Simulation summary

La3Ir2Cu2Ge4 (Immm) | r2SCAN meta-GGA | ε2 at 0.5 eV excluding the intraband (Drude) term 37 | ε2 at 0.75 eV excluding the intraband (Drude) term 22 | ε2 at 1 eV excluding the intraband (Drude) term 23 | ε2 at 1.25 eV excluding the intraband (Drude) term 15 | ε2 at 1.5 eV excluding the intraband (Drude) term 16 | ε2 at 2 eV excluding the intraband (Drude) term 16
Ca2PdAl12 (P4/nbm) | r2SCAN meta-GGA | ε2 at 3 eV excluding the intraband (Drude) term 20 | ε2 at 5 eV excluding the intraband (Drude) term 3.8
ZrPd2Zn (Pmmn) | r2SCAN meta-GGA | ε2 at 0.5 eV excluding the intraband (Drude) term 39 | ε2 at 0.75 eV excluding the intraband (Drude) term 31 | ε2 at 1 eV excluding the intraband (Drude) term 28 | ε2 at 1.25 eV excluding the intraband (Drude) term 22 | ε2 at 1.5 eV excluding the intraband (Drude) term 18 | ε2 at 2 eV excluding the intraband (Drude) term 20
Ni2RuCu (P4/mmm) | r2SCAN meta-GGA | ε2 at 0.5 eV excluding the intraband (Drude) term 131 | ε2 at 0.75 eV excluding the intraband (Drude) term 101 | ε2 at 1 eV excluding the intraband (Drude) term 73 | ε2 at 1.25 eV excluding the intraband (Drude) term 58 | ε2 at 1.5 eV excluding the intraband (Drude) term 53 | ε2 at 2 eV excluding the intraband (Drude) term 30
ScGa (I4_1/amd) | r2SCAN meta-GGA | ε2 at 0.5 eV excluding the intraband (Drude) term 44 | ε2 at 0.75 eV excluding the intraband (Drude) term 24 | ε2 at 1 eV excluding the intraband (Drude) term 24 | ε2 at 1.25 eV excluding the intraband (Drude) term 31 | ε2 at 1.5 eV excluding the intraband (Drude) term 25 | ε2 at 2 eV excluding the intraband (Drude) term 14
La2AgAu4Ge3 (P-4m2) | r2SCAN meta-GGA | ε2 at 3 eV excluding the intraband (Drude) term 12 | ε2 at 5 eV excluding the intraband (Drude) term 7.2
YCu4Zn (F-43m) | r2SCAN meta-GGA | ε2 at 0.5 eV excluding the intraband (Drude) term 51 | ε2 at 0.75 eV excluding the intraband (Drude) term 40 | ε2 at 1 eV excluding the intraband (Drude) term 30 | ε2 at 1.25 eV excluding the intraband (Drude) term 29 | ε2 at 1.5 eV excluding the intraband (Drude) term 28 | ε2 at 2 eV excluding the intraband (Drude) term 27
Y3Ag2Au (P4/mmm) | r2SCAN meta-GGA | ε2 at 3 eV excluding the intraband (Drude) term 5.3 | ε2 at 5 eV excluding the intraband (Drude) term 5.8
Sc2Ni3Zn2 (R-3m) | r2SCAN meta-GGA | ε2 at 3 eV excluding the intraband (Drude) term 11 | ε2 at 5 eV excluding the intraband (Drude) term 9.8
La6ScAg5 (Cmmm) | r2SCAN meta-GGA | ε2 at 0.5 eV excluding the intraband (Drude) term 87 | ε2 at 0.75 eV excluding the intraband (Drude) term 67 | ε2 at 1 eV excluding the intraband (Drude) term 42 | ε2 at 1.25 eV excluding the intraband (Drude) term 28 | ε2 at 1.5 eV excluding the intraband (Drude) term 19 | ε2 at 2 eV excluding the intraband (Drude) term 14
Ba2Pt4CuGe3 (P-4m2) | r2SCAN meta-GGA | ε2 at 3 eV excluding the intraband (Drude) term 9.6 | ε2 at 5 eV excluding the intraband (Drude) term 6.2
MgPt12B4 (Im-3) | r2SCAN meta-GGA | ε2 at 0.5 eV excluding the intraband (Drude) term 43 | ε2 at 0.75 eV excluding the intraband (Drude) term 35 | ε2 at 1 eV excluding the intraband (Drude) term 39 | ε2 at 1.25 eV excluding the intraband (Drude) term 32 | ε2 at 1.5 eV excluding the intraband (Drude) term 35 | ε2 at 2 eV excluding the intraband (Drude) term 26
Pd2InSn (Imma) | r2SCAN meta-GGA | ε2 at 0.5 eV excluding the intraband (Drude) term 79 | ε2 at 0.75 eV excluding the intraband (Drude) term 52 | ε2 at 1 eV excluding the intraband (Drude) term 32 | ε2 at 1.25 eV excluding the intraband (Drude) term 24 | ε2 at 1.5 eV excluding the intraband (Drude) term 22 | ε2 at 2 eV excluding the intraband (Drude) term 24
Sc3Co2Si7 (Cmmm) | r2SCAN meta-GGA | ε2 at 3 eV excluding the intraband (Drude) term 17 | ε2 at 5 eV excluding the intraband (Drude) term 11
Sc2NiSn2 (C2/m) | r2SCAN meta-GGA | ε2 at 3 eV excluding the intraband (Drude) term 12 | ε2 at 5 eV excluding the intraband (Drude) term 11
TaNi9Ga2 (P4/mmm) | r2SCAN meta-GGA | ε2 at 3 eV excluding the intraband (Drude) term 15 | ε2 at 5 eV excluding the intraband (Drude) term 7.9
Sc3InS (Pm-3m) | r2SCAN meta-GGA | ε2 at 0.5 eV excluding the intraband (Drude) term 21 | ε2 at 0.75 eV excluding the intraband (Drude) term 11 | ε2 at 1 eV excluding the intraband (Drude) term 10 | ε2 at 1.25 eV excluding the intraband (Drude) term 17 | ε2 at 1.5 eV excluding the intraband (Drude) term 24 | ε2 at 2 eV excluding the intraband (Drude) term 24
Rb2PtNpO6 (I4/mmm) | r2SCAN meta-GGA | ε2 at 3 eV excluding the intraband (Drude) term 2.0 | ε2 at 5 eV excluding the intraband (Drude) term 2.6
CaNi2P4 (I4/mmm) | r2SCAN meta-GGA | ε2 at 3 eV excluding the intraband (Drude) term 9.7 | ε2 at 5 eV excluding the intraband (Drude) term 7.4
TaNbFe4 (F-43m) | r2SCAN meta-GGA | ε2 at 0.5 eV excluding the intraband (Drude) term 57 | ε2 at 0.75 eV excluding the intraband (Drude) term 52 | ε2 at 1 eV excluding the intraband (Drude) term 37 | ε2 at 1.25 eV excluding the intraband (Drude) term 37 | ε2 at 1.5 eV excluding the intraband (Drude) term 31 | ε2 at 2 eV excluding the intraband (Drude) term 32
VCo8 (I4/mmm) | r2SCAN meta-GGA | ε2 at 0.5 eV excluding the intraband (Drude) term 77 | ε2 at 0.75 eV excluding the intraband (Drude) term 64 | ε2 at 1 eV excluding the intraband (Drude) term 51 | ε2 at 1.25 eV excluding the intraband (Drude) term 45 | ε2 at 1.5 eV excluding the intraband (Drude) term 39 | ε2 at 2 eV excluding the intraband (Drude) term 25
TiTaNb2 (P4/mmm) | r2SCAN meta-GGA | ε2 at 3 eV excluding the intraband (Drude) term 18 | ε2 at 5 eV excluding the intraband (Drude) term 18
LaPt4Bi12 (Im-3) | r2SCAN+rVV10 | ε2 at 3 eV excluding the intraband (Drude) term 13 | ε2 at 5 eV excluding the intraband (Drude) term 6.1
B2 TiRe | r2SCAN meta-GGA | ε2 at 0.5 eV excluding the intraband (Drude) term 29 | ε2 at 0.75 eV excluding the intraband (Drude) term 26 | ε2 at 1 eV excluding the intraband (Drude) term 28 | ε2 at 1.25 eV excluding the intraband (Drude) term 32 | ε2 at 1.5 eV excluding the intraband (Drude) term 9.9 | ε2 at 2 eV excluding the intraband (Drude) term 13